Calculated properties

orthorhombic ordered Hf0.5Zr0.5N [Pmmn], (100) face, 14.1 Å film by r²SCAN → avg. NN distance rNN 2.205 angstrom, film thickness (nucleus to nucleus) 12.65 angstrom, min. internuclear distance 2.069 angstrom